{"compound": "GaRuSbO6", "space_group": "P4_2nm", "system": "temp. 600 K", "method": "r²SCAN", "median MFP of heat-carrying phonons [nm]": 34, "median group velocity of heat-carrying phonons [km/s]": 3.9, "median phonon lifetime (heat-carrying modes) [ps]": 7.2}
{"compound": "stannite-type Cu2HgSnSe4", "system": "temp. 300 K", "method": "r²SCAN", "median MFP of heat-carrying phonons [nm]": 76, "median group velocity of heat-carrying phonons [km/s]": 1.8, "median phonon lifetime (heat-carrying modes) [ps]": 42}